We ran DD-PBE0 on HSE06 geometries on the complex formed by lithium in an interstitial position and hafnium-site magnesium (Liᵢ–Mg_Hf) in baddeleyite-type HfO₂ (charge 0, spin 1/2, about C1 symmetry, nucleus: O with 1 Li at 2.18 Å, 2 Hf at 2.18 to 2.25 Å and 1 Mg at 2.26 Å, with the most spin) (remark: this charge is never the stable one) and found that its Fermi contact hyperfine coupling a_iso of ¹⁷O is -40.9 MHz, its A_dip(¹⁷O) (A∥ = A_iso + 2A_dip) is -121 MHz, its C_Q(¹⁷O) is -14.4 MHz and its spin density integrated over the atom's Voronoi cell is 0.812 electrons. We ran r²SCAN+rVV10 on the ligand transfer F* + SiCl4 → Cl* + SiFCl3, which hands Cl to a top Mg atom (originally bonded to 5 F) on (110) MgF₂ (lateral cell area of 1.58 nm²) (remark: not checked against measurements) and found that its energy of the deepest minimum found relative to the separated reactants is -1.13 eV. When the third transition state for hydrolysis of the Si-O bond of Si(OH)₂F-OSi(OH)₃, a cluster model of SiO₂, by water assisted by HF in aqueous solution (3 further explicit waters, etchant at 1 mol/L, associative path; at this point: Si-O breaks) is calculated with B3LYP-D4/C-PCM, the Si–O distance to the leaving group is 2.286 Å and the absolute value of the imaginary frequency is 126 1/cm. We ran rev-vdW-DF2//r²SCAN+rVV10 on the etch step *TaF2 + *F → TaF3(g) (the Ta is an adatom, and takes F from the terrace) on Ta(110) with 3.3 F/nm² on the terrace (lateral cell area of 1.23 nm²) (remark: not checked against measurements; a structure isn't fully relaxed) and found that its overall barrier including desorption (largest rise from any state to a later one) is 4.09 eV. We ran DFT-r2SCAN on F on O's site next to Sr on La's site in rhombohedral LaAlO3 (R-3c) (charge 0) and found that its average Bader charge of 4 O atoms 2.4 Å from the defect center is -1.57 e, its average Bader charge of 2 Al atoms 2.5 Å from the defect center is 2.52 e, its average Bader charge of 4 O atoms 3.4 Å from the defect center is -1.57 e, its average Bader charge of 4 O atoms 3.5 Å from the defect center is -1.56 e and its average Bader charge of 2 O atoms 4.2 Å from the defect center is -1.56 e. We ran HSE06 on r²SCAN geometries on an In atom (bonded to 5 O; to 6 O without the defect; 2.62 Å from the defect) at an O vacancy (charge 0; the missing O was bonded to 3 In; nearest metals In at 1.9 Å, In at 2.0 Å, In at 2.6 Å, Ga at 2.7 Å and Ga at 3.2 Å) in amorphous 2:1:3 indium-gallium-zinc oxide (remark: such values missed their lab check, which had only other elements; a learned potential made the glass) and found that its ¹¹⁵In NMR quadrupolar coupling parameter C_Q is 277 MHz. We ran LAK on r²SCAN geometries on an O atom (bonded to 2 Ga and 1 Zn; 3.75 Å from the defect) at an O vacancy holding one H (charge +1; as H on metal; the missing O was bonded to 1 In and 2 Zn; nearest metals Zn at 1.9 Å, Zn at 1.9 Å, In at 2.8 Å, Ga at 3.2 Å and Ga at 3.4 Å) in amorphous 1:1:2 indium-gallium-zinc oxide (remark: such values missed their lab check; a learned potential made the glass) and found that its electric quadrupole coupling constant C_Q of the O-17 nucleus is 4.18 MHz. When an O atom (bonded to 4 Zn; 2.66 Å from the defect) at an O vacancy holding one H (charge -1; as H on metal; the missing O was bonded to 1 In and 2 Zn; nearest metals Zn at 1.7 Å, In at 1.9 Å, Zn at 2.0 Å, Zn at 3.1 Å and Zn at 3.4 Å) in a-In-Zn-O (cation ratio In:Zn = 1:1) is calculated with DFT-r2SCAN (remark: such values missed their lab check; a learned potential made the glass; it may ionize in a larger cell; metals trap two of the electrons, and in HSE06 such forms are almost never as stable as charge +1), the electric quadrupole coupling constant C_Q of the O-17 nucleus is 2.48 MHz and the EFG asymmetry parameter η is 0.45. When the etch step (*N)SiF3 + SF4(g) → *N(SF3) + SiF4(g) (SF4 breaking the last Si-N back bond; once the site has reacted with 2 HF; the site also has a dative bond) on NH₂/NH-terminated β-Si₃N₄(0001) (6.0 NH₂/nm², 6.0 NH/nm²) (periodic slab with a lateral area of 1.50 nm²) is calculated with rev-vdW-DF2//r²SCAN+rVV10 (remark: not checked against measurements; the reference surface relaxed to a lower form), the reactant adsorption energy (negative if bound) is -0.59 eV and the overall reaction energy at the best site identified (reactants and products both separated) is -0.80 eV. We ran r²SCAN on HSE06 geometries on the complex formed by lanthanum-site zirconium and lanthanum-site silicon (Zr_La–Si_La) in hexagonal La₂O₃ (charge +1, spin 1/2, about Cs symmetry, nucleus: Zr with 5 O at 2.04 to 2.45 Å and 1 Si at 3.09 Å, part of the defect and with the most spin) (remark: hardly checked against measurements for such a metal; this charge is never the stable one; the orbital term is left out, and may be large; the isotropic part lacks core polarization; in a test radical the isotropic part was over 25% off the all-electron value) and found that its ⁹¹Zr anisotropic hyperfine coupling constant b (A∥ = a + 2b) is -2.07 MHz. We ran r²SCAN molecular dynamics on one impact of a neutral 15 eV Ar atom on clean amorphous Al₂O₃ surface (incidence angle 0° from the normal, aimed 0.1 Å from the highest Al, line passing an Al (0.5 Å below the top) at 0.10 Å and an O (at the top) at 1.69 Å, 0 K, depths below the host's topmost atom, negative if above) (remark: the total energy wasn't well conserved; one trajectory, not a mean; a learned potential made the glass) and found that its kinetic energy of the substrate at t = 1.3 fs is 0.00 eV, its kinetic energy of the substrate at t = 8.9 fs is 0.00 eV, its kinetic energy of the substrate at t = 16.6 fs is 0.01 eV, its kinetic energy of the substrate at t = 24.4 fs is 0.10 eV, its kinetic energy of the substrate at t = 31.7 fs is 2.91 eV and its kinetic energy of the substrate at t = 41 fs is 9.86 eV. We ran DFT-PBEsol on the band of the bend of OH bonded to Ru (one mode per cell) at the reacting site after the step O-Ru(C5H5)* + H2O + H2O → O-Ru(OH)* + CpH + H2O (earlier: RuCp2 binds at O-H and loses Cp as CpH) on low-cristobalite SiO₂(101) (single-silanol coverage: 4.9 nm⁻²) (lateral cell size 1.6 nm²) (remark: such values missed their lab check in r2SCAN+rVV10; the product may have lower forms) and found that its harmonic normal-mode frequency is 583 1/cm. We ran DFT-r2SCAN on the CV (110) surface (Fm3̄m) (16.1 Å slab cut with a step profile, in-plane cell lengths 4.14 and 5.86 Å, V lying 0.21 Å inward of the outermost atom) (remark: r2SCAN probably overstates the clean faces' magnetism; the slab has begun to turn into another phase) and found that its Bader effective charge Q is 1.52 e and its shortest V-C interatomic distance is 1.869 Å. When the reaction Se-Se + HBr → Se-Br + H-Se of one molecule with one Se-Se bond in amorphous GeSe2 (at one 2.41 Å bond picked for a low transition state, with the attacked Se bonded to 1 Ge and 1 Se, and the leaving Se to 1 Ge and 1 Se at an angle of 86° to the bond) is calculated with r²SCAN on r²SCAN+rVV10 geometries (remark: not checked against measurements; a learned potential made the glass), the insertion energy of the intact molecule from the gas phase to a site beside the bond in the empty glass is 0.00 eV. We ran r²SCAN + harmonic transition-state theory on an In dangling bond (back-bonded to two P and one O) near the Al₂O₃/In-terminated InP(001) interface (0.4 Å into the InP from interface 2, the lower cation-terminated (001) face of InP against Al2O3, total charge 0, reaction: In-H + H′2 → In-H′ + HH′) (remark: one path at one site in one model; the products have a lower arrangement; only H's modes are counted; no tunnelling; not checked against measurements) and found that its hydrogen/deuterium rate ratio of the back reaction at 125 °C is 2.4 and its hydrogen/deuterium rate ratio of the back reaction at 400 °C is 2.1. We ran DFT-HSE06 on Ti on Ga's site next to a vacancy of O in beta-Ga2O3 (C2/m) (on the Ga site with 6 O neighbours at a mean 2.00 Å and the O site with 3 Ga neighbours at a mean 1.87 Å, net spin 1 μB at charge +2 and 0 μB at charge +1, in a metastable form at charge +2) (remark: one charge is never the lowest (negative U); the pair isn't bound at some charges) and found that its mass-weighted displacement ΔQ between charge states +2 and +1 is 3.56 amu^½ Å and its ΔR_max between charge states +2 and +1 is 0.26 Å.